With DFT (r2SCAN), we obtain for La3SbN2 (space group Pmmn) a size of the N NMR quadrupolar coupling C_Q of 0.451 MHz and a N NQR frequency ν_NQR (highest line) of 0.419 MHz.